Calculated properties

elemental ruthenium (P6$_{3}$/mmc), unsupported (0001) film with a thickness of 2.99 nm, made, 14-atomic-layer slab, ordered O adsorption on the top side at a coverage of 7.9 × 10¹⁴ atoms/cm², conduction along [11$\bar{2}$0] at 300 K by PBEsol on rescaled r2SCAN geometries (remark: not checked against measurements; a slightly lower magnetic state may exist) -> G$_{ball}$/W 49.9 G₀/nm, ballistic conductance per unit area 1.30 ×10¹⁵ S/m², specific ballistic conductance (G/A) divided by its bulk value 0.886, conductivity ratio σ/σ$_{bulk}$ assuming equal, constant relaxation times 0.684, ballistic conductance relative to the clean film along the same crystal direction 0.861
the reaction Si2H6* + F* → SiH3SiH2* + HF* on Si-terminated tetragonal WSi2(112) by harmonic transition-state theory on rev-vdW-DF2 (remark: this method missed its lab check on barriers) -> log10(k$_{f}$/s⁻¹) at 200 °C, per site at unit coverages -7.3, log10(k$_{f}$/s⁻¹) at 300 °C, per site at unit coverages -3.9, log10(k$_{f}$/s⁻¹) at 400 °C, per site at unit coverages -1.5, log10 k$_{b}$ (s⁻¹ per site, unit coverages) at 300 °C 3.0